Computed values

Mg2 Sc1 Sn1 (P4/mmm) | BEEF-vdW (remark: without LO-TO splitting) | highest optical phonon frequency at Γ: 264 cm⁻¹
ε-Mn4N, under 6 GPa pressure | AM05 | net magnetic moment μ: 0.31 μ_B/atom; vs experiment: Mn4N (Pm-3m) at ambient pressure: saturation moment per atom = 0.2 μB
Br6 Rb3 Y1 (R-3) | PET-MAD-S 1.6 (machine-learned potential) | E_form: -2.21 eV per atom
Nb1 Ti3 (I4/mmm) | PET-OMAD-S (machine-learned potential) (remark: doubtful: it relaxed to a cell whose proportions differ from the given one's by over 8%) | E_form: 0.07 eV per atom
Be2 Cu1 Sc1 Te4 (I-42m) | r2SCAN meta-GGA | ρ: 5.003 g/cm^3 | nearest-neighbor distance averaged over all atoms: 2.536 Å | a-axis lattice constant: 5.823 Å | cell length c: 12.47 Å | mean distance d_avg of the 4 nearest atoms from the Sc site: 2.777 Å
As1 Bi1 Mg4 N6 (Cm), in the Mg4BiSbN6 lattice | B3LYP | calculated direct band gap: 2.604 eV
KNa4CuO2Se (P4/mmm) | DFT (PBEsol) (remark: without LO-TO splitting) | highest optical phonon frequency at Γ: 654 cm⁻¹
F6 Pb1 Rb2 Zn1 (Fm-3m) | BEEF-vdW | electron band mass: 0.68 m0